According to rev-vdW-DF2, Ta(CH$_{3}$O)$_{5}$ on Al-precovered (17.2 nm⁻²), Al-terminated Al$_{3}$Ta(110) (1.86 nm² surface supercell) has a smallest bond length between Ta of the adsorbate and Al of the surface of 2.89 Å, a smallest bond length between O of the adsorbate and Al of the surface of 1.89 Å, a maximum Ta–O bond distance in the adsorbate of 2.08 Å and a maximum C–O bond distance in the adsorbate of 1.44 Å.

At the vdW-DF2 level, TaCl$_{5}$/RuAl(110), clean surface (intact molecule, surface coverage 1.00 nm^-2) (remark: at best metastable, as a reacted form is lower in r2SCAN+rVV10) shows a shortest Ta_ads–Al_surf bond distance of 2.75 Å.